Computed values

* AuZnO₂ (P1̄, triclinic): r2SCAN shifted to the HSE06 gap refractive index at long wavelengths 2.54, electronic permittivity 6.43, refractive index at 589 nm 2.83, birefringence at long wavelengths 0.406, birefringence at 589 nm 0.787, onset of direct absorption at 1 per μm 2.15 eV
* In₃Pd₂Sc₃ (P6̄2m, hexagonal): r2SCAN states at the Fermi level 0.56 per eV per atom
* AuAgSr₂P₂ (P6̄m2, hexagonal): r2SCAN shear modulus 40.7 GPa, Young's modulus 101 GPa, Poisson ratio 0.25, density 6.46 g/cm³, hydrostatic bulk modulus 63.3 GPa, universal anisotropy index 0.32
* Bi₃Pt₄Ba₂Sb (P4̄m2, tetragonal): r2SCAN+rVV10 unscreened plasma energy of free electrons 3.80 eV, least unscreened plasma energy over polarisations 1.88 eV, lowest plasmon 11.28 eV, plasmonic quality −ε1/ε2 at 633 nm 0.23, sunlight absorbed by an opaque piece 45 %, daylight through a 10 nm film 38 %